First-principles data

Calculations on trigonal Bi₄GeSTe₆ in P3̄m1 with rVV10 yield an atomic volume of 33.4 Å3/atom. With r2SCAN meta-GGA, we obtain for tetragonal ClHIn in I4/mmm an atomic volume of 27.1 Å3/atom.